Computed values

crystal & system & functional & remark & energy change on moving the solute from a substitutional site in bulk Ru to the free-surface site where cleavage leaves it [eV] \\
\hline
Ag at the symmetric [1$\bar{2}$10] tilt grain boundary with (10$\bar{1}$2) boundary plane in hcp Ru & areal solute density 1/0.69 nm⁻² & r2SCAN meta-GGA & not checked against measurements & -1.04 \\